First-principles data

Crystal	Symmetry	Case	Method	Surface energy γ [J m⁻²]
LaAuZnP2	P3m1	(10-12) surface	r²SCAN	0.58